Simulation summary

Formula; Space group; Case; Functional; Remark; Result
neodymium monotelluride; -; (001) slab, ≈10 Å thick, Nd → Mn substitution at the outermost Nd sites; PBEsol; doubtful; "N(E) within ~0.2 eV of E_F 1.476 states/eV per atom; spin polarization ratio near the Fermi energy 50.55 %"
AlGa6As5Sb2; P1, no. 1; Te on the Sb site (TeSb) (next to 3 Al and 1 Ga), substituted fraction x = 1/6; HSE06; -; "calculated widest band gap in the vicinity of the Fermi level 0.488 eV; calculated gap between the highest occupied and lowest unoccupied levels 0.000 eV"
AuAgYMg; I4/mmm, no. 139; -; MACE-MPA-0 (machine-learned potential); -; bulk modulus B_0 58 GPa
HgCdTe2; I-42d, no. 122; (110) surface plane, slab thickness = 11.5 Å; r2SCAN+D3(BJ)-ATM; -; ionization potential 5.26 eV
CoYSi; P4/nmm, no. 129; Sc on the Y site (ScY), substituted fraction x = 1/8; PBEsol; -; substitutional energy -0.03 eV
Ag2CuPSe4; I-4; Si substituting for P, 1 in 5; SevenNet-l3i5 (machine-learned potential); -; substitutional energy -1.09 eV
AlIn5As2Sb4; Pm, no. 6; Pb on the In site (PbIn) (site 1 of 5), substituted fraction x = 1/10; r2SCAN+rVV10; -; calculated gap between the highest occupied and lowest unoccupied levels 0.000 eV
Al4AsSb3; I-42m, no. 121; neutral Sb vacancy (VSb) (site 2 of 3), pure-element reservoirs, 32-atom supercell; r2SCAN; -; ΔE_f 3.91 eV
SnNbTi2; Fm-3m, no. 225; -; HSE06; -; N(E) within ~0.4 eV of E_F 0.588 states/eV per atom
Sn4PtIr; P4/mmm, no. 123; (101) surface plane, slab thickness = 11.1 Å; HSE06; -; work function Φ 4.32 eV
CoTeI; Pmmn, no. 59; nanosheet, 3 monolayers; LDA; -; work function Φ 5.32 eV
lanthanum indate; P6_3/mmc, no. 194; (11-20) surface plane, slab thickness = 7.6 Å; PBEsol; -; surface energy 0.93 J m-2